Simulation summary

SCAN run on γ-TiCu (space group P4/nmm), -3% uniaxial strain along [001] finished: density of states within about 0.2 eV of the Fermi energy = 0.535 states/eV per atom, mean carrier speed at the Fermi energy = 3.836 10⁵ m/s
DFT-PBEsol run on MoW (space group Cmmm), +0.5% axial strain in the [001] direction finished: density of states within about 0.2 eV of the Fermi energy = 0.527 states/eV per atom, mean carrier speed at the Fermi energy = 8.002 10⁵ m/s, strain energy = 0.344 meV/atom, uniaxial stress (tension positive) = 1.649 GPa
DFT-PBEsol run on Ni2PtMn (space group Pmm2), ε_biax = -1% in the (001) plane finished: density of states within about 0.2 eV of the Fermi energy = 1.116 states/eV per atom, mean carrier speed at the Fermi energy = 2.320 10⁵ m/s, near-E_F spin polarization = -4.10 %, largest on-site spin moment = 3.361 Bohr magnetons, strain energy = 2.420 meV/atom, ⟨σ_∥⟩ (tension positive) = -3.082 GPa
AM05 run on body-centered cubic W finished: density of states within about 0.2 eV of the Fermi energy = 0.449 states/eV per atom, mean carrier speed at the Fermi energy = 8.396 10⁵ m/s
PBEsol+D3(BJ) run on SnAuLi2 (space group F-43m) finished: density of states within about 0.2 eV of the Fermi energy = 0.253 states/eV per atom, mean carrier speed at the Fermi energy = 10.54 10⁵ m/s
DFT-PBE run on NiWSi4 (space group R-3m), external pressure of 2.5 GPa (remark: doubtful) finished: density of states within about 0.2 eV of the Fermi energy = 0.191 states/eV per atom
vdW-DF-cx run on Sn2Ni2CuAg3 (space group Pm) finished: density of states within about 0.2 eV of the Fermi energy = 0.452 states/eV per atom
revPBE run on SbBP2 (space group P3m1) finished: density of states within about 0.2 eV of the Fermi energy = 0.207 states/eV per atom, mean carrier speed at the Fermi energy = 2.924 10⁵ m/s
PW91 run on Tc (space group Im-3m) finished: density of states within about 0.2 eV of the Fermi energy = 1.465 states/eV per atom, mean carrier speed at the Fermi energy = 5.630 10⁵ m/s, total energy with respect to the face-centered cubic phase = 192.4 meV/atom
WC run on InAuY (space group P-62m) (remark: doubtful) finished: density of states within about 0.2 eV of the Fermi energy = 0.369 states/eV per atom
MS2 run on MoTiGe2Si2 (space group F222) finished: density of states within about 0.2 eV of the Fermi energy = 0.397 states/eV per atom
DFT-PBEsol run on MnO2 (space group I4_1/amd) (remark: not the ground state; doubtful) finished: density of states within about 0.2 eV of the Fermi energy = 0.173 states/eV per atom, near-E_F spin polarization = 91.55 %